Simulation summary

According to rSCAN, ZnGeO3 [P21/m] (remark: doubtful: it includes the strain energy of another functional's geometry) has a heat of formation of -1.71 eV per atom.
According to DFT (PBEsol), Ag1 C2 N2 Rb1 [R-3m, rhombohedral] has a heat of formation of 0.05 eV per atom.